Simulation summary

compound & symmetry & system & method & remark & result \\
\hline
Al3Ga3N5P & P1 & - & GGA-PBEsol & - & E$_{onset}$ (α = 10 μm⁻¹) 3.602 eV; optical reflectance for 589 nm light 21.98 %; 589 nm refractive index 2.761; k (589 nm) 0.110; 193 nm refractive index 2.686; k (193 nm) 1.896 \\
ScPdGa & P-6m2 & (11-20) surface, 13.1 Å film & HSE & - & calculated energy gap 0.00 eV \\
Pt$_3$Ni$_7$ (110) & Pmm2, orthorhombic & 8.4 Å film & GGA-PBEsol & - & calculated energy gap 0.00 eV \\
HfZrCoSi$_2$ & C2/m, monoclinic & neutral interstitial C atom (C$_\text{i}$), 30-atom cell & HISS & - & density of electronic states g(E) within roughly 0.4 eV on either side of the Fermi level 0.332 states/eV per atom \\
Fr$_2$ZnSe$_2$ & Ibam, orthorhombic & neutral vacant Se site (Va$_\text{Se}$), 30-atom cell, from the pure elements & MS1 & doubtful: it includes the strain energy of another functional's geometry & E$_f$ 3.42 eV \\
Zr$_2$Si & I4/mcm, tetragonal & Sn-for-Si substitution (Sn$_\text{Si}$), 1 in 8 & vdW-DF3-opt2 & - & density of electronic states g(E) within roughly 0.4 eV on either side of the Fermi level 0.627 states/eV per atom \\
Y$_3$CTe & Cmcm, orthorhombic & - & r²SCAN & - & density of electronic states g(E) within roughly 0.4 eV on either side of the Fermi level 0.694 states/eV per atom \\
Fe$_2$Co$_5$Si & Pbam, orthorhombic & - & r²SCAN & - & atomic volume 11.0 Å³/atom \\
NbW$_4$AlN$_6$ & P3m1, trigonal & - & PET-OMat-S (machine-learned potential) & - & E$_f$ -0.41 eV per atom \\
Sn2SSe3 & Cm & - & rVV10 & - & atomic volume 26.2 Å³/atom \\
Mo$_7$Ag & P4/mmm, tetragonal & neutral vacant Mo site (Va$_\text{Mo}$) (site 3 of 3), 32-atom cell, Mo-rich & SevenNet-0 (machine-learned potential) & - & E$_f$ 2.13 eV \\
FeIr$_2$Pd (11-20) & R-3m, rhombohedral & 8.1 Å film & HSE & - & magnetic moment per atom 1.00 Bohr magnetons per atom \\
Ge$_4$C (110) & C2/m, monoclinic & 3.6 Å film & HSE & doubtful: it includes the strain energy of another functional's geometry & E$_{surf}$ 0.77 J m-2 \\
IrCo$_4$Al$_5$ (110) & P4/mmm, tetragonal & 6.1 Å film & r²SCAN & - & density of electronic states g(E) within roughly 0.2 eV on either side of the Fermi level 0.689 states/eV per atom \\
YNbAsO (100) & P4/nmm, tetragonal & 5.9 Å film & HSE & - & density of electronic states g(E) within roughly 0.2 eV on either side of the Fermi level 0.489 states/eV per atom \\
Cu$_2$GeTe$_3$ (010) & Imm2, orthorhombic & 6.3 Å film & r²SCAN & - & density of electronic states g(E) within roughly 0.2 eV on either side of the Fermi level 0.299 states/eV per atom \\
RhPd3 & Pm-3m & neutral Pd-on-Rh antisite, 32-atom cell & SCAN+rVV10 & - & density of electronic states g(E) within roughly 0.4 eV on either side of the Fermi level 1.590 states/eV per atom \\
PuAl$_2$ & Fd-3m, cubic & neutral Al on the Pu site (Al$_\text{Pu}$), 24-atom cell & GGA-PBEsol & doubtful: the moment doesn't fit the electron count, so bands are partly filled on this k-mesh & total magnetization of the cell 5.902 μB; max. atomic spin moment m$_s$ 4.902 μB \\
Ba$_4$LiAg$_3$Hf$_2$S$_{10}$ & P1, triclinic & - & r²SCAN & doubtful: it includes the strain energy of another functional's geometry & ΔE$_{mix}$ vs. C2/m Ba$_2$Li$_2$HfS$_5$ and C2/m Ba$_2$Ag$_2$HfS$_5$ 7.333 meV/atom \\
ordered Ga$_2$Si$_{0.5}$Ge$_{0.5}$Se & I-4, tetragonal & - & r²SCAN & - & bulk modulus B 62 GPa \\
orthorhombic ZnSiN$_2$ & - & Nb-for-Si substitution (Nb$_\text{Si}$), 1 in 8 & HSE & - & ΔE$_{sub}$ 2.74 eV \\
MnZrO$_3$ & R3c, rhombohedral & neutral interstitial He atom (He$_\text{i}$), 40-atom cell & GGA-PBEsol & - & total magnetization of the cell 0.000 μB; max. atomic spin moment m$_s$ 4.282 μB \\
chalcopyrite CuAlS$_2$ & I-42d, tetragonal & Fe-for-Cu substitution (Fe$_\text{Cu}$), 1 in 8 & r²SCAN & - & total magnetization of the cell 2.999 μB; max. atomic spin moment m$_s$ 2.692 μB \\
La$_2$Te$_3$MoO$_{12}$ & Pnma, orthorhombic & Sb-for-Te substitution (Sb$_\text{Te}$) (6-fold site), 1 in 12 & HSE & - & lattice parameter a 7.452 Å; lattice parameter b 11.70 Å; cell length c 13.64 Å; ⟨d⟩ from the doped site to its 2 NNs 1.910 Å; change in cell volume per atom 0.310 % \\